The band of the antisymmetric Al-O stretch of OH bonded to two Al (mixed with the bend of OH bonded to two Al; one mode per cell) at the reacting site before the step O-H* + (O)2HfCl2* → (O)3HfCl* + HCl (earlier: HfCl4 binds at O-H and loses Cl as HCl, then the grafted group loses Cl as HCl to another O-H) on hydroxylated α-Al₂O₃(0001) surface with 15.3 bridging OH groups per nm² (1.4 nm² supercell) was studied in PBEsol (remark: such values missed their lab check in r2SCAN+rVV10; less sure, as it couples to atoms that were held), where its wave number (harmonic) equals 601 cm⁻¹.

Within PBEsol, layered hexagonal Al₀.₇₅Sc₀.₂₅N co-doped with 8.33 cat% Ca and 8.33 cat% Zr, held flat (zero pressure, one Al₂₈Sc₁₂Zr₄Ca₄N₄₈ SQS) (remark: not checked against measurements) is found to have a ΔE vs. wurtzite (B4) of 45.4 meV per formula unit.

The ligand transfer O* + TaF5 → O-TaF4* + F*, which hands F to a top Hf atom (originally bonded to 6 O) on adsorbate-free m-HfO₂(1̄11) (surface unit cell of 1.31 nm²) was studied in r2SCAN+rVV10 (remark: not checked against measurements; the ligand ends on another atom), where its minimum ΔE_rxn over the sites sampled (separated reactants → product) equals -3.77 eV.

a single Al adatom at a B step (with a triangular microfacet), with Ag in every second site of its edge, of Al(111) was studied in PBEsol (remark: the same calculation in r2SCAN+rVV10 missed its lab check on barriers; the adatom is metastable, as it's lower once it enters or rearranges the surface; the added element's arrangement is assumed), where its Ed on the upper terrace (hop mechanism) equals 0.134 eV, its Ed for hopping along the lower side of the step edge equals 0.397 eV, its downhill hopping barrier across the step, from the upper edge equals 0.341 eV, its Ehrlich-Schwoebel (ES) barrier, hopping mechanism, as descent saddle minus terrace saddle equals 0.207 eV, its step-down diffusion barrier via atomic exchange, relative to the upper-edge site equals 0.267 eV and its saddle-point energy for step descent by exchange relative to the terrace-diffusion saddle point equals 0.133 eV.

Within HISS, Ca_Sn in tetragonal rutile tin(IV) oxide (N↑ − N↓ equivalent to 2 μB at q = +2 and 3 μB at q = +1, higher-lying local minimum at q = +2) (remark: may be a broken-symmetry spin state; the spin is unsure) is found to have a ΔQ in the one-dimensional configuration coordinate diagram (+2/+1) of 3.23 amu^½ Å and a maximum ionic displacement between the +2 and +1 charge states of 0.16 Å.

The (Mo_In–Al_In) defect complex in cubic indium sesquioxide (charge +3, C1 symmetry, atom: the defect's Al, with 5 O as neighbours) was studied in r2SCAN (remark: the structure may be metastable in r2SCAN; further local modes may be missing), where its maximum eigenvalue of the atom's 3×3 on-site Hessian block (all other atoms frozen) equals 15.9 eV/Å², its on-site force constant along the intermediate principal axis (all other atoms fixed) equals 14.5 eV/Å² and its smallest eigenvalue of the on-site force-constant matrix with all other atoms held fixed equals 11.1 eV/Å².

Within ωB97M-V//ωB97X-D3(BJ), the gas-phase insertion SiH(CH3)3 + SiF2 → CH3Si(CH3)2SiHF2 is found to have a ΔHr(T = 298 K) of -105.1 kJ/mol, a Gibbs free energy of the products relative to the reactants at 100 °C and 1 bar of -46.7 kJ/mol, a Gibbs free energy of the products relative to the reactants at 200 °C and 1 bar of -30.3 kJ/mol, a Gibbs free energy of the products relative to the reactants at 300 °C and 1 bar of -13.9 kJ/mol and a Gibbs free energy of the products relative to the reactants at 400 °C and 1 bar of 2.3 kJ/mol.

In on the Si sublattice at the C-terminated core of the Frank partial dislocation of vacancy character in carborundum [P6₃mc] (4H polytype, b = 1/4[0001], u = ⟨11-20⟩, stacking-fault plane (0001), lowest-energy core model found, linear defect density 1 per 12.3 Å) was studied in r2SCAN, where its In nearest-neighbour distance at the dislocation core (q = -1) equals 2.14 Å, its Löwdin charge on In at the dislocation core in charge state -1 equals 0.64 e, its separation between the most favourable binding site and the centre of the dislocation core in charge state -1 equals 2.6 Å and its ΔV/V (Voronoi) of its most favorable site in the clean core (q = -1) equals 10.4 %.

Within rev-vdW-DF2, SiF₂I₂(ads) on HfSi(210) (Si-term., b < c < a) (remark: this method missed its lab check on binding energies; an adsorbate has partly split) is found to have a Gibbs adsorption energy within the harmonic approximation at 200 °C and 10 Pa of -0.79 eV, a Gibbs adsorption energy within the harmonic approximation at 300 °C and 10 Pa of -0.53 eV and a Gibbs adsorption energy within the harmonic approximation at 400 °C and 10 Pa of -0.28 eV.

An O atom (bonded to 3 Zn; to 1 Ga and 2 Zn without the defect; 1.46 Å from the defect) at interstitial H (charge -1; as a hydroxyl; nearest metals Ga at 2.4 Å, Zn at 2.5 Å, Zn at 2.5 Å, Zn at 2.7 Å and Zn at 2.7 Å) in amorphous gallium zinc oxide with an atomic Ga:Zn ratio of 1:2 was studied in LAK on r2SCAN geometries (remark: such values missed their lab check; a learned potential made the glass; metals trap two of the electrons, and in HSE06 such forms are almost never as stable as charge +1; includes a lasting rearrangement of the glass), where its ¹⁷O quadrupolar coupling constant C_Q equals -2.96 MHz.

An O atom (bonded to 3 Ga at 1.85 to 2.05 Å) in amorphous Ga-Zn oxide (Ga:Zn = 5:1) (defect-free, quenched sample 7) was studied in LAK on r2SCAN geometries (remark: such values missed their lab check; a learned potential made the glass), where its ¹⁷O quadrupolar coupling constant C_Q equals 5.59 MHz.

A surface Zn atom (bonded to 3 O, and to F of the adsorbate; 1.2 Å below the adsorbate-free surface's top heavy atom) beside reacted NF3 (split into NO (with O from the slab, on O) and 3 × F (on Zn)) on hydroxylated wurtzite ZnO(0001), with 5.6 bridging OH per nm² (coverage 0.92 per nm²) was studied in HSE06 ΔSCF on r2SCAN+rVV10 geometries (remark: its lab check passed, but had no case like this; the slab has an unscreened polarization field; the slab's own field lowers the top's lines by roughly 0.2 eV against the substrate's; its calibration, in a metal, may not carry over; other products may be lower), where its Zn 2p3/2 core-level binding energy (CLBE, from the surface's pre-adsorption vacuum level, aligned to one measured peak) equals 1024.30 eV.